Calculated properties

When Sc3Bi2Te in C2/c is calculated with r2SCAN meta-GGA, the Bi–neighbour distance averaged over the 6 closest atoms is 2.981 Å.
When a neutral S_Se center (next to 3 Mo) in WMo3S4Se4 in P-6m2 (vs. pure elements, 36 atoms/cell) is calculated with rev-vdW-DF2, the ΔEf is -0.6 eV.
We ran MS-PBEl on a neutral O_i center in VTaO4 in P2/c (vs. pure elements, 24 atoms/cell) (remark: doubtful: it includes the strain energy of another functional's geometry) and found that its ΔEf is 1.6 eV.
When Ta2Si in I4/mcm is calculated with DFT (PBEsol), the mean density of states in a window of roughly ±0.4 eV centred on EF is 0.592 states/eV per atom.
We ran DFT (PBEsol) on Ru3Ir(100) in Imm2 (8.1 Å slab) and found that its mean density of states in a window of roughly ±0.2 eV centred on EF is 1.487 states/eV per atom.
When a 2D sheet of SrI2 in R-3m (layer number N = 1) is calculated with mBEEF, the hole conductivity effective mass (directional harmonic mean) is 0.853 m₀.
When YCuSb2(100) in P4/nmm (4.3 Å slab) is calculated with DFT (PBEsol), the surface energy is 0.9 J m⁻².
When O substituting for B (6-fold site) in ZrIr3B4 in P63/m (1 in 16) is calculated with AM05, the mean density of states in a window of roughly ±0.4 eV centred on EF is 0.235 states/eV per atom.
We ran HSE06 hybrid DFT on Mn substituting for Zn in wurtzite ZnSe in P63mc (1 in 18) and found that its calculated largest spacing between adjacent energy levels near the Fermi level is 2.295 eV, its calculated energy gap between occupied and unoccupied states is 2.295 eV, its total spin magnetic moment of the cell is 5 μB and its largest atomic spin magnetic moment is 4.529 μB. When undoped ZnSe (wurtzite, P63mc) is measured, the band gap is 2.8 eV (300 K, direct).
We ran BLYP+U on Mo substituting for Mg in MgLa2GeO6 in R-3 (1 in 4) and found that its total spin magnetic moment of the cell is 2 μB and its largest atomic spin magnetic moment is 1.785 μB.
We ran r2SCAN+rVV10 on V2TiMoO8(100) in Cmm2 (9.7 Å slab) and found that its mean density of states in a window of roughly ±0.2 eV centred on EF is 0.238 states/eV per atom, its spin polarisation near the Fermi level is 98.53 % and its largest atomic spin magnetic moment is 1.617 μB.
When ScHfPt4Si2 in Amm2 is calculated with optB88-vdW, the mean density of states in a window of roughly ±0.4 eV centred on EF is 0.337 states/eV per atom.
When a 2D sheet of Cu2CrS4 in I-42m (N = 3 layers) is calculated with HSE06 hybrid DFT, the electron affinity (EA) is 4.8 eV.
We ran r2SCAN meta-GGA on a Sn_Ga center (site 6 of 6) in Ga6AlP4As3 in Imm2 (1 out of 12) and found that its unit-cell parameter a is 3.959 Å, its lattice constant b is 3.939 Å, its average distance from the dopant site to its 4 nearest neighbors is 2.564 Å and its volumetric strain based on volume per atom is 2.074 %.
When the (010) surface of ZnInNO in Pmc21 (11.6 Å film) is calculated with HSE06 hybrid DFT, the valence band maximum below the vacuum level is 6.0 eV.
When SrPbSe2(11-20) in R-3m (8.7 Å slab) is calculated with DFT-LDA, the electron affinity (EA) is 2.6 eV.
When the (001) surface of CaIrIn4 in Pmma (14.9 Å film) is calculated with r2SCAN+SOC, the electron work function is 3.5 eV.
We ran DFT-LDA on antiperovskite Ti3TlC and found that its mean density of states in a window of roughly ±0.4 eV centred on EF is 0.749 states/eV per atom.
When MgCuSb(10-10) in P63mc (3.7 Å slab) is calculated with r2SCAN+SOC, the electron work function is 4.5 eV.
We ran HSE12 on the (001) surface of LiCaSb in Pnma (12.3 Å film) and found that its calculated band gap Eg is 1.4 eV.
When MnOF2(010) in P21/c (9.8 Å slab) is calculated with r2SCAN meta-GGA, the ⟨dNN⟩ is 1.780 Å, the slab thickness d between the centres of the outermost atoms is 8.753 Å and the minimum distance between any two atoms is 1.277 Å.
When Ni5Ge(010) in Cmmm (20.7 Å slab) is calculated with HSE06 hybrid DFT (remark: doubtful: the cells may be in different spin or electronic states, so their differences needn't come from the stated change), the mean density of states in a window of roughly ±0.2 eV centred on EF is 0.268 states/eV per atom, the spin polarisation near the Fermi level is -2.43 % and the largest atomic spin magnetic moment is 0.912 μB.
When the (010) surface of Ba2ZnSn in P21/m (14.4 Å film) is calculated with DFT (PBEsol), the electron work function is 2.6 eV.
We ran TASK on a 2D sheet of FeWO4Cl in P4/nmm (layer number N = 1) (remark: not the ground state) and found that its electron effective mass m* is 1.45 m₀.
We ran HSE06 hybrid DFT on Hf3Zr2CN4(110) in I4/mmm (4.5 Å slab) (remark: doubtful: it includes the strain energy of another functional's geometry) and found that its surface energy is 1.7 J m⁻².
We ran r2SCAN meta-GGA on Ti5In2Sn in I4/mmm and found that its unit-cell parameter a is 4.161 Å, its length of lattice vector c is 17.05 Å, its mass density is 6.613 g/cm³, its ⟨dNN⟩ is 2.931 Å and its minimum distance between any two atoms is 2.927 Å.
When a Sn_As center (4-fold site) in Ba3PAs in Cmmm (1 out of 6) is calculated with HSEsol, the calculated largest spacing between adjacent energy levels near the Fermi level is 0.419 eV, the calculated energy gap between occupied and unoccupied states is 0.419 eV, the total spin magnetic moment of the cell is 1 μB and the largest atomic spin magnetic moment is 0.438 μB.
We ran HSE06 hybrid DFT on HfZrO4(110) in I41/amd (3.6 Å slab) and found that its surface energy is 1.0 J m⁻².
When Na3LiH4Se4 in P2 is calculated with r2SCAN meta-GGA, the electron effective mass m* is 0.39 m₀.
When a neutral V_Se center in Cd2GeSe4 in I-42m (vs. pure elements, 35 atoms/cell) is calculated with PET-MAD-S 1.6+D3(BJ) (machine-learned potential), the ΔEf is 2.0 eV.
We ran DFT-LDA on ScCrAs2(11-20) in R-3m (5.6 Å slab) and found that its electron work function is 4.3 eV.
We ran DFT (PBEsol) on a neutral In vacancy (site 1 of 5) in In5AlNP5 in Cm (24-atom cell) (remark: doubtful: it relaxed to a cell whose proportions differ from the given one's by over 8%) and found that its total spin magnetic moment of the cell is 1.962 μB and its largest atomic spin magnetic moment is 0.490 μB.